Computed values

Calculations on a (11-20)-oriented Si2CGe surface (space group R3m) (6.9 Å film) with MACE-MPA-0 (machine-learned potential) yield a specific surface energy of 0.73 J/m^2.

With DFT (PBEsol), we obtain for a (10-10)-oriented Sn2PbS3 surface (space group P-3m1) (14.5 Å film) (remark: doubtful: it includes the strain energy of another functional's geometry) a specific surface energy of 0.55 J/m^2.

With revPBE, we obtain for a (100)-oriented orthorhombic CuSe2 surface (7.6 Å film) (remark: doubtful: it includes the strain energy of another functional's geometry) a specific surface energy of 0.36 J/m^2.

With DFT (PBE), we obtain for a (10-11)-oriented TiO2 surface (space group P6222) (7.8 Å film) (remark: doubtful: it includes the strain energy of another functional's geometry) a specific surface energy of 0.32 J/m^2. In the lab, TiO2 (rutile, P42/mnm) shows a mean surface energy of 2.2 J/m² (calorimetry).

Calculations on a (110)-oriented TaNb3 surface (space group Fm-3m) (7.0 Å film) with DFT (PBE) yield a specific surface energy of 2.17 J/m^2.

Calculations on a (001)-oriented ZrNi4As2 surface (space group P42/mnm) (7.4 Å film) with DFT-LDA (remark: doubtful: it includes the strain energy of another functional's geometry) yield a specific surface energy of 2.10 J/m^2.

Calculations on the (110) surface of B2 CoTi (space group Pm-3m) (16.9 Å film) with PET-OMat-S (machine-learned potential) yield a specific surface energy of 1.71 J/m^2.

With PET-OMat-S (machine-learned potential), we obtain for the (11-20) surface of Li2ClI (space group R-3m) (10.0 Å film) a specific surface energy of 0.14 J/m^2.